According to rev-vdW-DF2, a single Cu-for-Ta substitution 1.2 Å under the terminating Si plane of TaSi2(10-12) has a shortest d(Cu–Ta) of 3.00 angstrom.